DFT results

When a Ge_Sn center in RuSn₂ (No. 140) (25% Ge) is calculated with DFT (PBEsol), the average DOS within approximately ±0.4 eV of the Fermi level is 0.644 states/eV per atom.
When Pt3NiAl2 (C2/m) is calculated with SOGGA, the average DOS within approximately ±0.4 eV of the Fermi level is 0.407 states/eV per atom.
We ran DFT (r2SCAN) on a V_Mg⁰ center in MgHgS₂ (No. 122) (40-atom cell, from the pure elements) and found that its defect formation energy is 6.16 eV.
When MnFeS₃(010) (No. 11) (4.8 Å film) is calculated with DFT (PBEsol) (remark: doubtful), the specific surface energy is 0.77 J m⁻².
We ran DFT (PBEsol) on Cs₂TcBr₆(110) (No. 225) (14.8 Å film) and found that its E_vac − EF is 5.32 eV.
When Si2GeC3 (Cm) is calculated with DFT (r2SCAN), the electron effective mass m* is 0.46 m0.
We ran hybrid DFT (HSE06) on CaMg₂PBi (No. 156) and found that its calculated E_gap is 1.19 eV.
When HgZnS₂(010) (No. 26) (13.8 Å film) is calculated with GW (G0W0 from PBE), the calculated E_gap is 2.11 eV.
When Na₂GeS₃ (No. 14) is calculated with hybrid DFT (HSE06), the E_f is -0.94 eV/atom.
We ran optPBE-vdW on a Si_Ni⁰ center (site 3 of 5) in FeNi₁₄Si (No. 123) (32-atom cell, from the pure elements) (remark: doubtful: it includes the strain energy of another functional's geometry) and found that its defect formation energy is -1.35 eV.
We ran HSEsol on a Sn_Ge center in Li₂VGeO₅ (No. 129) (1 in 4) and found that its calculated gap between the highest occupied and lowest unoccupied levels is 3.165 eV, its total magnetization of the cell is 4 μB and its maximum local spin moment is 0.768 μB.
We ran DFT (r2SCAN) on YScTa₂O₈ (No. 3) (remark: doubtful) and found that its hole effective mass (harmonic mean over directions) is 2.798 m0.
We ran DFT (r2SCAN) on Hf₂MnFe₃ (No. 166) and found that its average DOS within approximately ±0.4 eV of the Fermi level is 0.501 states/eV per atom, its electron spin polarization in an energy window around EF is 9.83 % and its maximum local spin moment is 2.770 μB.
When MgRhZn (No. 6) is calculated with DFT (r2SCAN), the mean atomic volume is 14.6 A^3/atom.
When CoNi₂Sn₄(110) (No. 12) (7.6 Å film) is calculated with WC (remark: doubtful: it includes the strain energy of another functional's geometry), the specific surface energy is 1.44 J m⁻².
When a Pb_Bi center in ScBiSb₂Te₆ (No. 160) (1 in 4) is calculated with r2SCAN+D3(BJ), the calculated maximum gap around the Fermi energy is 0.463 eV and the calculated gap between the highest occupied and lowest unoccupied levels is 0.000 eV.
When the (100) surface of CdZnS2 (P-4m2) (5.9 Å film) is calculated with hybrid DFT (HSE06), the calculated Eg^dir is 2.926 eV.
When Ti₅Si(100) (No. 65) (9.8 Å film) is calculated with hybrid DFT (HSE06), the calculated E_gap is 0.00 eV.
When an Au_Cu⁰ center (site 1 of 7) in RhAuCu₁₄ (No. 38) (48-atom cell) is calculated with SG4, the average DOS within approximately ±0.4 eV of the Fermi level is 0.392 states/eV per atom.
We ran hybrid DFT (HSE06) on Hf substituting for Pb in rock-salt PbSe (Fm-3m) (6.25% Hf) (remark: doubtful: the moment doesn't fit the electron count, so bands are partly filled on this k-mesh) and found that its calculated maximum gap around the Fermi energy is 1.119 eV, its calculated gap between the highest occupied and lowest unoccupied levels is 0.000 eV, its total magnetization of the cell is 0.772 μB and its maximum local spin moment is 0.079 μB. Measurements on undoped PbSe (cubic, Fm-3m) find a band gap of 0.28 eV.
When a neutral H vacancy (site 1 of 2) in N2H3I3 (P21/m) (32-atom cell, from the pure elements) is calculated with r2SCAN+rVV10, the defect formation energy is 2.21 eV.
We ran PBEsol+D3(BJ) on In₇GaAs₈ (No. 8) and found that its calculated gap between the highest occupied and lowest unoccupied levels is 0.000 eV.
We ran hybrid DFT (HSE06) on Mg₇In₂(11-20) (No. 162) (5.5 Å film) (remark: doubtful: it includes the strain energy of another functional's geometry) and found that its specific surface energy is 0.63 J m⁻².
When W₄Re₃MoSn₄ (No. 38) is calculated with DFT (r2SCAN), the density is 14.10 g cm⁻³, the average distance from each atom to its closest neighbor is 2.733 Å, the unit-cell edge length a is 4.469 Å, the lattice constant b is 4.468 Å, the unit-cell edge length c is 22.00 Å and the avg. distance from Mo to its 13 NNs is 2.917 Å.